Simulation summary

SnVS3Se (Pm) by LDA => total magnetic moment per atom 0.12 μB/atom
Cs2InCrCl6 (Fm-3m) by GGA-PBEsol (remark: not the ground state) => total magnetic moment per atom 0.30 μB/atom
Fe7Pb7F34 (C2/m) by HSE (remark: not the ground state) => total magnetic moment per atom 0.71 μB/atom
CrPt4 (P-1), -3.6% biaxial strain parallel to (100), zero out-of-plane strain by r²SCAN => total magnetic moment per atom 0.00 μB/atom
InSnCrF6 (P3) by r2SCAN+rVV10 (remark: doubtful) => total magnetic moment per atom 0.33 μB/atom
Co (Fm-3m), -3% uniaxial strain along [001] by MGGAC => total magnetic moment per atom 1.81 μB/atom; vs experiment: unstrained Co (fcc, Fm-3m): saturation moment per atom 1.7 μB (approximate value)
U2Mn3Si (P63/mmc) by PBEsol+SOC (remark: doubtful) => total magnetic moment per atom 0.38 μB/atom
Fe2Pd3Ni3 (Pmmm), (001) biaxial strain, ε = -1% by LDA => total magnetic moment per atom 1.12 μB/atom
Mo3VS8 (P-6m2), at a pressure of 4.5 GPa by r2SCAN+rVV10 => total magnetic moment per atom 0.07 μB/atom
Pt2Pd3Ni3 (Pmmm) by HSE => total magnetic moment per atom 0.63 μB/atom
Sr8Ir4CoPt3 (R3m) by rVV10 => total magnetic moment per atom 0.14 μB/atom
NiRh7Pd2 (C2) by HISS => total magnetic moment per atom 1.18 μB/atom
Fe2Rh3Ge (P-3m1) by MS1 => total magnetic moment per atom 1.34 μB/atom
MnCrF6 (R-3), on the lattice of CdCrF6 by r²SCAN => total magnetic moment per atom 0.88 μB/atom
TiIrCoCu (F-43m) by r²SCAN => total magnetic moment per atom 0.22 μB/atom
GdRuGe2 (P2_1/m) by MS-B86bl => total magnetic moment per atom 1.78 μB/atom
CoPt2Ni9 (P-3m1), -0.5% biaxial strain in the (0001) plane by GGA-PBEsol => total magnetic moment per atom 0.68 μB/atom
CrPt5 (P4/mmm), (001) biaxial strain, ε = -1% by WC => total magnetic moment per atom 0.06 μB/atom
MnCr2Co3 (C2/m), lattice fixed to that of MnPt2Co3 by HISS (remark: doubtful: the cell isn't fully relaxed) => total magnetic moment per atom 3.09 μB/atom
Rh2CoPtAl4 (R-3m), -2% biaxial strain in the (0001) plane by r²SCAN => total magnetic moment per atom 0.20 μB/atom
CuS2C2O6F6 (P-1), under uniaxial strain of -1.5% in the [010] direction by HLE16 => total magnetic moment per atom 0.06 μB/atom
Co3Si (Pmmn) by r²SCAN => total magnetic moment per atom 0.99 μB/atom
VFeCoNi (Pmmm), on the lattice of VFeCoAg by MVS (remark: doubtful) => total magnetic moment per atom 0.47 μB/atom
Ca2RuIrO6 (C2/m) by r2SCAN+rVV10 (remark: doubtful: the run may have ended in a false, metastable or unconverged electronic or spin state) => total magnetic moment per atom 0.20 μB/atom